First-principles data

orthorhombic ordered Mg0.5Zn0.5O [No. 26], substitutional tungsten impurity at the magnesium site (W_Mg), chemically ordered alloy | G0W0 from r2SCAN + r2SCAN relaxation energies (remark: spin-orbit coupling matters here, and is left out; less sure for a partly filled d or f shell; an unsure finite-size correction; the host's gap may be too narrow; not converged with the cell's size; not checked against measurements) | ε(3+/4+) − E_v: 1.60 eV
wurtzite AlN [P63mc], Zn on Al's site next to interstitial H, net spin 1 μB at charge -1 and 0 μB at charge -2 | HISS (remark: one charge is never the lowest (negative U); the pair isn't bound at some charges) | ΔQ in the one-dimensional configuration coordinate diagram (-1/-2): 1.57 amu^½ Å | maximum atomic displacement between charge states -1 and -2: 0.31 Å
gallium arsenide (GaAs), gallium on the arsenic site (Ga_As), M_tot = 1 μ_B at q = -1, M_tot = 0 μ_B at q = -2 | HISS (remark: such values missed their lab check) | photon energy of vertical emission on electron capture at charge -1, if radiative: 0.51 eV | Franck-Condon photoionization energy for electron release from charge -2: 1.07 eV | classical (Franck-Condon) emission energy for radiative hole capture at charge -2: 0.64 eV | vertical optical ionization energy, hole to the valence band, initial charge state -1: 1.21 eV
c-boron nitride, molybdenum interstitial (Mo_i), with 1 × 10²⁰ cm⁻³ of charge-neutral defects | HSE06 (partly with r2SCAN force constants) + T-matrix and Boltzmann transport (remark: the same calculation in r2SCAN missed its lab check; from a small supercell, whose images affect the defect strongly) | κ_L (300 K, massless defect, IFC perturbation only): 213 W m⁻¹ K⁻¹
amorphous GaZnO_x (Ga/Zn = 5/1), O atom (of a hydroxyl; neighbours Ga at 1.92 Å (which has 5 O), Ga at 1.94 Å (4 O); H at 0.988 Å; 0.99 Å from the defect) at an O vacancy holding two H (charge +2; as one H on metal and a hydroxyl; the missing O was bonded to 3 Ga; nearest metals Ga at 1.9 Å, Ga at 2.0 Å, Ga at 2.1 Å, Zn at 3.0 Å and Ga at 3.1 Å) | DFT-r2SCAN (remark: not checked against measurements; a learned potential made the glass; without the cell's charged background, about 0.2 eV higher per unit of positive charge; with the core hole its sign may differ) | initial-state oxygen 1s core-electron binding energy minus its mean value in the film without defects: 0.56 eV | defect-induced initial-state shift in the O 1s binding energy of the same atom: 1.06 eV
non-crystalline Ga2O3, Ga atom (bonded to 5 O; 2.94 Å from the defect) at an O vacancy holding one H (charge +1; as H on metal; the missing O was bonded to 3 Ga; nearest metals Ga at 1.9 Å, Ga at 2.2 Å, Ga at 2.6 Å, Ga at 2.7 Å and Ga at 2.9 Å) | HSE06 on r2SCAN geometries (remark: such values missed their lab check; a learned potential made the glass) | nuclear quadrupole coupling constant C_Q of ⁷¹Ga: 17.3 MHz
amorphous GaZnO_x (Ga/Zn = 1/1), O atom (neighbours Ga at 1.87 Å (which has 4 O), Ga at 1.89 Å (4 O), Ga at 1.91 Å (3 O); 2.98 Å from the defect) at an O vacancy (charge 0; the missing O was bonded to 1 Ga and 2 Zn; nearest metals Ga at 1.4 Å, Zn at 1.5 Å, Zn at 1.8 Å, Ga at 3.3 Å and Ga at 3.4 Å) | LAK on r2SCAN geometries (remark: such values missed their lab check; a learned potential made the glass) | ¹⁷O QCC (C_Q): 5.20 MHz | quadrupole asymmetry parameter η: 0.13
the reaction HCl* → Cl* + H* on Si-terminated PtSi(011) (axes b < a < c) precovered with 10.1 Si per nm², 1.58 nm² cell | harmonic transition-state theory on RPBE//rev-vdW-DF2 | decadic logarithm of the forward rate coefficient in s⁻¹ at 200 °C: 11.1 | decadic logarithm of the forward rate coefficient in s⁻¹ at 300 °C: 11.3 | decadic logarithm of the forward rate coefficient in s⁻¹ at 400 °C: 11.4 | log10 of the reverse reaction rate per site in s⁻¹ at unit coverages and 300 °C: -2.2 | log10 γ at 300 °C, γ = reaction probability per gas-surface collision: -3.3
a 4-atom In cluster on Ag(111), lowest form found, unreacted with the surface | DFT-PBEsol (remark: the same calculation in r2SCAN+rVV10 missed its lab check; a larger cell may hold a lower, longer shape) | energy released per atom when isolated adatoms aggregate into the cluster (positive if exothermic): 0.23 eV | binding energy of one atom to the rest of the adsorbed cluster, relative to an isolated adatom (positive if bound): 0.40 eV | average energy per atom needed to remove all atoms of the cluster from the surface to vacuum as free atoms: 2.75 eV | fragmentation energy into adsorbed clusters of 2 and 2 atoms: 0.53 eV
α-cristobalite SiO2(101) with 4.9 single silanols per nm², reaction O-AlMe2* + glycol → O-AlMe(OCH2CH2OH)* + CH4 (co-reactant's ligand exchange; following O-H* + AlMe3 → O-AlMe2* + CH4; the grafted Al is bonded to one O and one OH of the surface), 1.63 nm² cell | HSE06-D3(BJ)//r2SCAN+rVV10 | theoretical energy gap of the unreacted thin slab including surface states: 5.93 eV | highest occupied orbital energy E_HOMO of the unreacted slab (vacuum level at zero): -7.30 eV | lowest unoccupied orbital energy of the unreacted slab on the vacuum scale: -1.37 eV | theoretical thin-slab band gap including surface states at the transition state: 6.68 eV | theoretical thin-slab band gap including surface states after the reaction and removal of any gaseous product: 6.61 eV | vacuum-referenced highest occupied level of the reacted slab once any volatile product has desorbed: -7.66 eV
cubic niobium (Nb) [No. 229], Ta_Nb-O_i pair, 108-site cell, d_pair = 2.04 Å, 4 host neighbors in common, CN(O–Nb) = 5 | RPBE on rescaled r2SCAN geometries (remark: not checked against measurements) | E_bind (> 0 attractive, < 0 repulsive): -0.034 eV
a-SiBCN (8 at.% H, Si28B24N54C8H10 supercell), reaction B-N + CH3OH → B-OCH3 + H-N of one molecule with one B-N bond, at one representative 1.43 Å bond, attacked B coordinated to 2 N and 1 C, leaving N coordinated to 2 B and 1 Si at 107° and 120° to that bond | PBE0-D3(BJ) on r2SCAN+rVV10 geometries (remark: not checked against measurements; the glass is a bond-switching model; this glass's gap and easiest reactions may be those of defects) | E(pre-reaction complex) − E(empty glass) − E(free molecule): -0.90 eV
Au 6-atom cluster supported on TiN(111) with a complete F layer occupying the next layer of N sites, without surface reaction | DFT-PBEsol (remark: the same calculation in r2SCAN+rVV10 missed its lab check; a larger cell may hold a lower, longer shape; an idealized termination) | heaped or upright form energy, taken relative to the flat-lying form: 0.00 eV
T-phase (P42/nmc) Hf0.5Zr0.5O2 (112) film with 8 layers of metal ions and vacuum on both sides, indices defined for lattice constants 3.6, 3.6, 5.2 Å, hafnium and zirconium occupying alternate planes, double-sided adsorption with 1 HCl per side in a 37 Å² cell | r2SCAN+rVV10 (remark: not checked against measurements; it may have no barrier to the lower form; sensitive to the arrangement of H; only metastable) | ECoN in cation layer 7 (numbered from the side with the higher vacuum level): 6.1 | ECoN in cation layer 8 (numbered from the side with the higher vacuum level): 5.6
4H-silicon carbide, magnesium–magnesium defect pair (Mg_Si–Mg_Si), 4H polytype, charge -1, spin 3/2, on the hexagonal site of Si and the quasi-cubic site of Si, about C1 symmetry, nucleus: Mg with 4 C at 2.05 to 2.17 Å, part of the defect, 2.07 Å from the atom with the most spin | DD-PBE0 on HSE06 geometries (remark: the sign means little, as η is near 1) | ²⁵Mg nuclear quadrupole coupling constant: 12.0 MHz
monoclinic zirconia, scandium–scandium defect pair (Sc_Zr–Sc_Zr), charge -1, spin 1/2, about C1 symmetry, nucleus: O with 2 Zr at 2.02 to 2.05 Å and 1 Sc at 2.15 Å, 2.76 Å from the atom with the most spin | PBEsol on HSE06 geometries (remark: this charge is never the stable one) | ¹⁷O Fermi contact term: -2.64 MHz | ¹⁷O dipolar hyperfine coupling T (A∥ = a_iso + 2T): -7.90 MHz | nuclear quadrupole coupling constant of ¹⁷O: 0.96 MHz | atomic spin population (Voronoi partitioning): 0.050 electrons
Al2SiO5 on (0001) GaN, added Si atom (bonded to 3 N at 1.70 to 1.71 Å; 1.4 Å into the GaN from the interface at the Ga face (0001) of GaN) at a Ga dangling bond (backed by three N) with Si in place of the Ga (charge +2; 1.4 Å into the GaN from the interface at the Ga face (0001) of GaN) in a stack | PBEsol ΔSCF on HSE06 geometries (remark: atoms' shifts narrowly missed their lab check; one small model of the interface; the frozen core made Si's shifts 12% too large in test molecules; includes this model's interface dipole) | Si 2p core-level shift with respect to the mean binding energy in the interior of a-Al2SiO5 without the defect: 1.02 eV | initial-state component of the Si 2p binding-energy shift, referenced to the average peak position inside the pristine a-Al2SiO5: 2.18 eV | Si 2p final-state shift, referenced to the mean peak position in the interior of the pristine amorphous Al2SiO5: -1.16 eV
near-interface V_O, monoclinic HfO2(001) on amorphous SiO2, 0.7 Å from interface 1 in m-HfO2 | TASK (remark: one site in one model; shallow levels aren't counted; the defect moves or rebonds away from this site; its rebonding leaves an atom further out short of a bond) | stable charge state for a Fermi level at the conduction band bottom of monoclinic HfO2: -2 e
monoclinic hafnium oxide, tungsten–vacancy defect pair (W_Hf–V_Hf), M_tot = 0 μ_B at q = -2, M_tot = 1 μ_B at q = -3 | DFT-HSE06 (remark: such barriers missed their lab check, and real ones can be far lower) | classical e⁻ capture barrier (CCD curve crossing, q_initial = -2): 0.21 eV | non-radiative electron-capture barrier by Marcus theory, starting from charge state -2: 0.16 eV
the reaction CH3CH(CH2)NCHCHNCH(CH3)CH3* → CH3CH(CH3)NCHCHNC(CH2)CH3* + H* on Al-terminated NiAl(100) | harmonic transition-state theory on optB88-vdW//rev-vdW-DF2 (remark: the same calculation in rev-vdW-DF2 missed its lab check on barriers) | decadic logarithm of the forward rate coefficient in s⁻¹ at 200 °C: 6.5 | decadic logarithm of the forward rate coefficient in s⁻¹ at 300 °C: 7.6 | decadic logarithm of the forward rate coefficient in s⁻¹ at 400 °C: 8.4 | log10 of the reverse reaction rate per site in s⁻¹ at unit coverages and 300 °C: 5.8
net deposition reaction HfF4 (g) + 3 SiH3N(CH3)2 (g) -> HfSi (s) + 3 CH3NCH2 (g) + 2 SiF2 (g) + 6 H2 (g) | RPBE//rev-vdW-DF2 (remark: this method missed its lab check, putting depositions too far uphill) | reaction energy (electronic): 6.67 eV | ΔG_rxn (200 °C, each gas at 1 bar): 1.66 eV | ΔG_rxn (300 °C, each gas at 1 bar): 0.78 eV | ΔG_rxn (400 °C, each gas at 1 bar): -0.11 eV
otherwise unpassivated AlAs(110) surface, reaction C2H5* + H* → C2H6(g) (recombinative desorption) at two bonded surface atoms (Al-C2H5 and As-H), 1.36 nm² surface cell | ωB97M-V//r2SCAN+rVV10 (remark: not checked against measurements) | ΔE_rxn (separated products): 0.08 eV | reaction energy with products still adsorbed: -0.29 eV | energy of desorption of the gaseous product: 0.37 eV
polar Pca2₁ phase of Hf0.5Zr0.5O2 with 6.25 cat.% Lu and compensating vacancies on 1.56% of O sites, film orientation (001), biaxial strain -2%, one Hf15Zr15Lu2O63 SQS, switching path: uniform, polar ↔ spacer layer swap | HSE06 on r2SCAN+rVV10 geometries (remark: not checked against measurements) | energy barrier to polarisation reversal, ΔE_b: 49.9 meV per formula unit
the aqueous conversion of [LaCl2(OH)(H2O)4] (distorted pentagonal bipyramidal, singlet) to [LaCl2(OH)(H2O)6] (tricapped trigonal prismatic, singlet), balanced by liquid water | r2SCAN-D4/SMD//B3LYP-D4 with no outer waters (remark: not checked against measurements) | standard Gibbs free energy change at 25 °C: 5.1 kJ/mol